First-principles data

According to DFT (PBE), AuCo (P4/mmm) (remark: doubtful: it includes the strain energy of another functional's geometry) has a mixing energy relative to Au and Co in the Fm-3m structure of 277.4 meV atom⁻¹. According to SevenNet-0 (machine-learned potential), Au3Co (Pm-3m) (remark: not the ground state) has a mixing energy relative to Au and Co in the Fm-3m structure of 238.7 meV atom⁻¹.